Simulation summary

compound & system & method & remark & relative enthalpy ΔH with respect to AbA BcB stacking [meV per unit cell] & interlayer distance between facing atomic planes [Å] & change in electrostatic potential from the bottom vacuum to the top vacuum [mV] \\
\hline
bilayer of MoSSe (S-Mo-Se from the bottom) on MoSSe (Se-Mo-S from the bottom) with its upper layer shifted 5/12 of the cell's long diagonal from AbA AbA stacking & under a vertical pressure of 8 GPa, sites lettered from the bottom, anions in capitals, AbA BcB is at 1/3 & r2SCAN+rVV10 & not checked against measurements & 31.79 & 2.608 & -104.0 \\